Calculated properties

Within G0W0 with the Bethe-Salpeter equation (from r²SCAN), B₃P₃N₈ (Cc) (remark: estimated for the indirect exciton, with the direct one at 5.34 eV) is found to have a computed optical gap by G0W0 and the Bethe-Salpeter equation of 5.25 eV. Within G0W0 with the Bethe-Salpeter equation (from r²SCAN), MgBO₂F (Pbca) (remark: estimated for the indirect exciton, with the direct one at 10.09 eV) is found to have a computed optical gap by G0W0 and the Bethe-Salpeter equation of 9.83 eV.